DFT results

* methylated amorphous SiO2 (a model of SiOCH), with 2.8 Si-CH3 and 1.4 OH per nm², carrying the product of O-H* + MoCp2H2 → O-MoH2(C5H5)* + CpH, reaction MoH2(C5H5)* + H2 → MoH3* + CpH, 1.45 nm² cell, gas at 10 Pa: transition-state theory on ωB97M-V//r2SCAN+rVV10 (remark: not checked against measurements; a higher saddle may lie on the way; an unconfirmed saddle; one patch of a glass that a learned potential made; the slab may have a lower form) Arrhenius activation energy of the surface reaction starting from the adsorbed state at 250 °C 0.99 eV, log10 of the forward rate constant from the adsorbed state (s⁻¹) at 250 °C 3.0, log10 of the probability of reaction per gas-surface collision at 250 °C -26.4
* TiN(111):NH (one NH in each N site of the next layer to grow), reaction Ru(tmm)(CO)3 → Ru(tmm)(CO)2* + CO (Ru(tmm)(CO)3 = tricarbonyl(trimethylenemethane)ruthenium), 0.93 nm² cell, gas at 10 Pa: transition-state theory on optB88-vdW//r2SCAN+rVV10 (remark: r2SCAN+rVV10 missed its lab check on sticking probabilities) Arrhenius activation energy of the surface reaction starting from the adsorbed state at 250 °C 1.52 eV, log10 of the forward rate constant from the adsorbed state (s⁻¹) at 250 °C -0.5, log10 of the probability of reaction per gas-surface collision at 250 °C -12.9